First-principles data

At the transition-state theory on ωB97M-V//r2SCAN+rVV10 level, H2 adsorbed on a-HfO₂ (6.7 OH nm⁻²) bearing Mo(cht)(CO)₂* from Mo(cht)(CO)₃ → Mo(cht)(CO)₂* + CO (1.19 nm² cell) (remark: not checked against measurements; one patch of a glass that a learned potential made; the precursor's own reaction is doubtful; the reference surface relaxed to a lower form) shows a log10 of the rate constant of molecular desorption in s⁻¹ (350 °C) of 13.1 and a log10 of the rate constant of molecular desorption in s⁻¹ (450 °C) of 13.1. According to transition-state theory on r2SCAN+rVV10, (ethylcyclopentadienyl)(pyrrolyl)ruthenium adsorbed on a full inhibitor layer of aniline (bound by aniline → C6H6N* + ½ H2; 5.4 per nm²), less one molecule per cell, on clean (111) surface of copper (1.48 nm² cell) (remark: not checked against measurements; with estimated vibrations) has a log10 of the rate constant of molecular desorption in s⁻¹ (150 °C) of 12.2.